| Formula | Symmetry | Case | Functional | Remark | Result |
|---|---|---|---|---|---|
| Ta<sub>2</sub>BSe<sub>2</sub> | R-3m, rhombohedral | - | r2SCAN-L | doubtful: it includes the strain energy of another functional's geometry | formation energy -0.85 eV per atom |
| Ruddlesden-Popper Ca<sub>3</sub>Ti<sub>2</sub>O<sub>7</sub> | - | biaxially strained by +0.75% in the (001) plane | r²SCAN | - | maximum distance from O to its first-shell neighbors 1.991 Å; strain component in the direction normal to (001) -0.721 % |
| BaEuAg<sub>2</sub>Cu<sub>2</sub>Ge<sub>4</sub> | C222, orthorhombic | ε_[001] = +2%, uniaxial | GGA-PBEsol | - | atomic volume 19.9 Å3/atom |
| Rh<sub>3</sub>MnAs<sub>4</sub> | Pm, monoclinic | - | MACE-MPA-0 (machine-learned potential) | - | bulk elastic modulus 118 GPa |
| Cu<sub>2</sub>ZnSiSSe<sub>3</sub> | Cc, monoclinic | - | PET-OMAD-S (machine-learned potential) | - | atomic volume 19.9 Å3/atom |
| NaBaPbNbO<sub>6</sub> | F-43m, cubic | - | HSE | - | density 6.667 g/cm3; ⟨d<sub>NN</sub>⟩ 2.173 Å; a-axis lattice constant 8.215 Å; average distance from the Ba site to its 12 nearest neighbors 2.906 Å |
| KMnAs | P4/nmm, tetragonal | - | PBEsol+DMFT | not the ground state | max. long-lived d moment (PM state) 2.629 μB; largest unscreened (instantaneous) d-shell local moment 3.058 μB |
| Ti<sub>5</sub>Ga<sub>6</sub> | Cmmm, orthorhombic | - | PET-MAD-S 1.6 (machine-learned potential) | - | atomic volume 15.9 Å3/atom |
| BaAlSiF | P4/nmm, tetragonal | - | GGA-PBEsol | - | atomic volume 21.1 Å3/atom |
| Ca<sub>2</sub>ScBiO<sub>6</sub> | Fm-3m, cubic | - | HSE | doubtful | electron band mass 0.40 m0 |
| In<sub>3</sub>Ga<sub>4</sub>P<sub>6</sub>As | Cm, monoclinic | biaxially strained by -0.75% in the (100) plane | optB88-vdW | - | calculated bandgap energy 0.98 eV |
| Sc2IrCu | Fm-3m | - | r2SCAN+SOC | - | calculated bandgap energy 0.00 eV |
| Cd3ZnTe2Se2 | Pm | P1 order with 58% unlike pairs | GGA-PBEsol | - | formation energy -0.47 eV per atom |
| AgGaClBr<sub>3</sub> | P1, triclinic | - | r²SCAN | - | atomic volume 32.2 Å3/atom |
| Cr<sub>9</sub>Ir | C2/m, monoclinic | - | PBEsol+DMFT | - | calculated bandgap energy 0.00 eV |
| RaMnTeO6 | P312 | at 6 GPa | BEEF-vdW | - | highest spin magnetic moment among all atomic sites 2.724 μB |